Computed values

compound; space group; system; measured; functional; result
orthorhombic W3Re; No. 71; -; -; DFT-r2SCAN; "cell length a 3.151 Å; lattice parameter b 4.461 Å; c 8.921 Å; ρ 19.54 g/cc; average nearest-neighbor distance 2.718 Å; minimum interatomic distance 2.714 Å"
rhombohedral Ni2O3; No. 167; -; Ni2O3 (phase not stated): density = 4.84 g/cm³; DFT-PBE; "cell length a 4.884 Å; c 13.28 Å; ρ 6.007 g/cc; average nearest-neighbor distance 1.930 Å; mean nearest-neighbour (NN) distance of nickel for a coordination number of 6 1.954 Å"
hexagonal ordered GaTe0.5Se0.5; No. 187; S_Te, 1 in every 8 substituted; -; PBE+D3(BJ); "cell length a 3.904 Å; c 16.41 Å; doped-site bond distance d_avg, averaged over the 3 nearest neighbours 2.390 Å; volume change per atom -1.681 %"
alpha-ThSi2-type LaSi2; I41/amd; In substituting for Si, 1 in 20; -; DFT-r2SCAN; "cell length a 4.386 Å; c 13.87 Å; doped-site bond distance d_avg, averaged over the 3 nearest neighbours 2.566 Å; volume change per atom 1.757 %"
monoclinic ordered Sb2Se1.5Te1.5; No. 12; -; -; rev-vdW-DF2; "cell length a 19.81 Å; lattice parameter b 4.190 Å; c 7.261 Å; conventional unit cell angle β 96.62 deg"
trigonal HfTi2N3; No. 164; -; -; DFT-r2SCAN; "cell length a 3.082 Å; c 7.469 Å"
SnSi3CGe3; Pmm2; -; -; DFT-r2SCAN; "cell length a 3.759 Å; lattice parameter b 7.710 Å; c 5.349 Å"
trigonal TiSi3C4; No. 156; In_Si (site 1 of 3), 1 in every 12 substituted; -; DFT-PBE; "cell length a 3.170 Å; c 10.57 Å; doped-site bond distance d_avg, averaged over the 4 nearest neighbours 2.155 Å; volume change per atom 3.088 %"